r2SCAN+U gives Ce(OH)2Cl (P21/m) a cerium 5d occupation number per atom of 1.1, an occupied Ce 5d band center relative to the valence band maximum of -4.84 eV, a cerium 4f occupation number per atom of 1.2, an occupied Ce 4f band center relative to the valence band maximum of -0.28 eV, an oxygen 2p occupation number per atom of 4.9 and an occupied O 2p band center relative to the valence band maximum of -4.83 eV.

r2SCAN gives Ag2BO2F (Cmcm) a silver 4d occupation number per atom of 9.8, an occupied Ag 4d band center relative to the valence band maximum of -2.77 eV, a boron 2p occupation number per atom of 1.0, an occupied B 2p band center relative to the valence band maximum of -5.93 eV, an oxygen 2p occupation number per atom of 5.0 and an occupied O 2p band center relative to the valence band maximum of -4.29 eV.